Calculated properties

compound	symmetry	case	theory	remark	result	lab value
Y₂Sc₃N₅	I4/mmm	-	PET-OMAD-S (machine-learned potential)	-	bulk modulus B0 180 GPa	-
AlCo₂Si₂	P-3m1	+1.5% isotropic strain within the (10-10) plane	optPBE-vdW	-	near-Fermi-level density of states (DOS, window half-width ≈ 0.2 eV) 0.310 states/eV per atom; strain energy Es 6.175 meV per atom; mean in-plane stress σ∥ (positive = tensile) 5.193 GPa	-
TiHf₃C₄	Pm-3m	-	DFT-r2SCAN	-	bulk resistivity at room temperature 19 μΩ·cm	-
Al₅RuNbTi	P4/mmm	-	DFT-PBEsol	without LO-TO splitting	top zone-centre optical mode 355 cm⁻¹	-
AlInBP₃	Cm	-	DFT-r2SCAN	-	me* 0.35 mₑ	-
CClF₃ (R-13)	Cmc2₁	under an applied pressure of 4 GPa	HSE06+D3	-	calculated bandgap energy 8.8 eV	-
Ni₂Sc₂Si	Immm	-	DFT-PBEsol	-	near-Fermi-level density of states (DOS, window half-width ≈ 0.2 eV) 0.801 states/eV per atom	-
BaZnO₂ (barium zincate)	Cmcm	+1% isotropic strain within the (010) plane	DFT-PBEsol	without LO-TO splitting	top zone-centre optical mode 624 cm⁻¹	-
scheelite-type ZnSrF₄	-	-	DFT-r2SCAN	-	lowest zone-center optical phonon frequency (negative if imaginary) 65.05 cm⁻¹; average electronic part of the relative permittivity 2.217; n∞ (orientational average) 1.489; ne − no -0.005	refractive index 1.455 (at 589 nm, mean index of uniaxial crystal)
BiK₂O₃F	I4mm	-	DFT-HSE06	-	cell volume per atom 17 Å^3/atom	-
Cd₂Au₅Ag	I4/mmm	-	DFT-r2SCAN	-	lowest zone-center optical phonon frequency (negative if imaginary) 43.99 cm⁻¹	-
TiInNaF₆	P312	-	DFT-HSE06	-	elastic constant C13 13.55 GPa; elastic constant C33 23.38 GPa; elastic constant C44 6.56 GPa; ν (Hill average) 0.348; vL (polycrystal) 3.189 km s⁻¹; transverse wave speed cT in a polycrystalline solid 1.539 km s⁻¹	-
TiTa2AlC2	P63/mmc	-	LAK	-	cell volume per atom 13 Å^3/atom	-
SnKSe₃	P-1	-	DFT-r2SCAN	-	mh* (harmonic average over directions) 1.225 mₑ; maximum phonon frequency at Γ (simulation cell) 245.9 cm⁻¹	-
Cu3Ni	Pm-3m	on the lattice of Cu3Al	DFT-r2SCAN	-	mean nearest-neighbour distance 2.577 Å; mean distance d_avg of the 12 nearest atoms from the Ni site 2.577 Å	-
Pt₃Y₂Ca	P4/mmm	-	DFT-HSE06	doubtful: it includes the strain energy of another functional's geometry	E_f -1.2 eV atom⁻¹	-
Ca₂SF₂	P-3m1	+3% shear deformation between [0001] and [1-100]	HSEsol	-	lowest zone-center optical phonon frequency (negative if imaginary) 154.8 cm⁻¹	-
BaRaPb2F8	P4/mmm	-	TASK	-	me* 0.61 mₑ	-
NbTiHfN₃	I4mm	-	DFT-r2SCAN	-	cell volume per atom 11 Å^3/atom	-
CuBa₄LiC₂O₁₀	I-42m	-	DFT-PBEsol	-	εs 17	-
Cu₃IrMg₂	R-3m	-	DFT-r2SCAN	-	ρ0λ along c 13.91 10⁻¹⁶ Ω m²	-
MgZn3STe3	Pmm2	-	DFT-PBEsol	-	isotropic shear modulus μ (Hill approximation) 21.70 GPa; Young's modulus (Voigt–Reuss–Hill average) 57.04 GPa; maximum phonon frequency at Γ (simulation cell) 329.9 cm⁻¹; enthalpy of mixing ΔH_mix from the Pmm2 end members Mg₄STe₃ and Zn₄STe₃ -18.62 meV per atom; ν (Hill average) 0.315; vL (polycrystal) 4.022 km s⁻¹	-
ZnCu₂GeSeS₃	Cm	-	DFT-PBEsol	doubtful: the gap is so narrow that the bands may be inverted	mh* (harmonic average over directions) 0.161 mₑ	-
Ca2CdO3	P-3m1	-	r2SCAN+D4	-	cell volume per atom 13 Å^3/atom	-